Calculated properties

Within DFT-r2SCAN, Cu at the Σ3 (111)[1-10] symmetric tilt grain boundary in fcc Al (most stable site, one solute atom per 0.83 nm²) is found to have a shortest Cu-Al distance from the solute of 2.78 Å, a Bader charge of the Cu solute of -0.82 e and a Voronoi volume of the Cu solute of 15.3 Å³.